Ca2P (10-11) surface in R-3m, 10.6 Å thick film; PET-MAD-S 1.6 (machine-learned potential); surface formation energy: 0.7 J/m^2
Nb3Ta2HfN6 in Pm; GGA-PBEsol; a-axis lattice constant: 2.978 Å; unit-cell edge length b: 5.509 Å; c-axis lattice parameter: 7.883 Å; ρ: 11.81 g/cc; mean nearest-neighbour distance: 2.185 Å; mean nearest-neighbour (NN) distance of hafnium for a coordination number of 6: 2.238 Å
InAl2B3As6 in Cm; GGA-PBEsol; volume per atom: 19 Å3/atom
Ni2Cu3 in C2/m; GGA-PBE (remark: without LO-TO splitting); highest optical phonon frequency at Γ: 252 cm-1
Ga3Ta in I4/mmm; rSCAN; N(E) within ~0.4 eV of EF: 0.211 states/eV per atom
ordered Hf0.25Zr0.25Ti0.5O2 in Pm; GGA-PBEsol; volume per atom: 18 Å3/atom
LaSO in Cmce, (110) surface, 5.4 Å film; GGA-PBE; electron affinity χ: 2.0 eV
Ga2InP2As (010) surface in Imm2, 8.0 Å thick film; PW91; surface formation energy: 0.6 J/m^2